Simulation summary

HSE06 predicts that Sc2Se3 (R-3c, rhombohedral) has an average volume per atom of 24.2 Å3/atom.

BEEF-vdW predicts that NiSe (R-3m, rhombohedral) (on the lattice of NiTe) has a minimum optical phonon frequency ω_min at the Γ point (imaginary modes negative) of 81.84 1/cm.

PBEsol0 predicts that SnCaSr (F-43m, cubic) has a Hill-averaged Poisson ratio of 0.236, a longitudinal acoustic velocity (polycrystalline average) of 4.049 km/s, a polycrystalline transverse sound velocity of 2.381 km/s and a Debye temperature derived from elastic moduli of 233.1 K.

r2SCAN-L predicts that CrAu5 (Cmmm) (-2.25% biaxial strain in the (001) plane, other dimensions held) has a net magnetic moment μ of 0.00 μB per atom.